Calculated properties

- FeRu (space group P4/mmm): PBE (remark: doubtful) volume 12.2 Å^3/atom